formula & space group & case & method & relative contribution of polar optical phonons to hole scattering in the pure crystal at room temperature [%] & 1/τ$_{POP}$ (holes, pure crystal, 300 K) [per ps] & hole deformation potential [eV] & high-frequency dielectric constant used as input to AMSET \\
\hline
SnS (tin(II) sulfide) & Pnma & temperature: 300, carriers: holes, doping: 19 & DFT-r2SCAN & 89 & 39.8 & 5.7 & 12.4 \\